First-principles data

SiC (F-43m, cubic), Sc_Si at the Si core of the Lomer edge dislocation, Burgers vector 1/2⟨110⟩, line along ⟨110⟩, glide plane (001), core structure: 5/7 ring, one defect per 12.3 Å of line
functional: DFT-r2SCAN
remark: this method missed its lab check in Si; the crystal between the cell's cores is strongly sheared
dislocation binding energy of the defect with charge -1, positive if attractive: 2.20 eV
dislocation binding energy of the defect with charge 0, positive if attractive: 2.23 eV

Si (Fd-3m, cubic), 30° Shockley partial dislocation with an Zr interstitial, Burgers vector 1/6⟨112⟩, line along ⟨110⟩, glide plane (111), core structure: glide set, with its core atoms paired along the line, one defect per 15.4 Å of line
functional: dielectric-dependent r2SCAN hybrid on r2SCAN geometries
remark: the same calculation in r2SCAN missed its lab check
dislocation binding energy of the defect with charge +1, positive if attractive: 0.76 eV

AlN (P63mc), Ca on Al's site at the threading screw (c-type) dislocation, Burgers vector [0001], line along [0001], lowest core structure found, one defect per 10.0 Å of line
functional: DFT-r2SCAN
remark: this method missed its lab check in Si
defect–dislocation binding energy at EF = EV + 1.18 eV, positive for attraction: 4.62 eV
defect–dislocation binding energy at EF = EV + 3.33 eV, positive for attraction: 4.21 eV

InP (F-43m, cubic), S_P at the P core of the Lomer edge dislocation, Burgers vector 1/2⟨110⟩, line along ⟨110⟩, glide plane (001), core structure: 5/7 ring, one defect per 16.7 Å of line
functional: HSE06 on r2SCAN geometries
remark: the same calculation in r2SCAN missed its lab check in Si; includes the potential of a charged line, which depends on the cell; the crystal between the cell's cores is strongly sheared
dislocation binding energy of the defect with charge +1, positive if attractive: 0.19 eV

GaAs (F-43m, cubic), Sn_Ga at the Ga core of the Lomer edge dislocation, Burgers vector 1/2⟨110⟩, line along ⟨110⟩, glide plane (001), core structure: 5/7 ring, one defect per 16.0 Å of line
functional: HSE06 on r2SCAN geometries
remark: the same calculation in r2SCAN missed its lab check in Si; includes the potential of a charged line, which depends on the cell; the crystal between the cell's cores is strongly sheared
defect–dislocation binding energy at EF = EV + 0.28 eV, positive for attraction: 0.84 eV
defect–dislocation binding energy at EF = EV + 0.69 eV, positive for attraction: 0.84 eV

GaN (P63mc), Na on Ga's site at the perfect basal screw dislocation, Burgers vector 1/3⟨11-20⟩, line along ⟨11-20⟩, core structure: shuffle set, in the middle of a six-membered ring, one defect per 12.7 Å of line
functional: HSE06 on r2SCAN geometries
remark: the same calculation in r2SCAN missed its lab check in Si
dislocation binding energy of the defect with charge -2, positive if attractive: 1.57 eV
dislocation binding energy of the defect with charge 0, positive if attractive: 2.17 eV
dislocation binding energy of the defect with charge -1, positive if attractive: 2.00 eV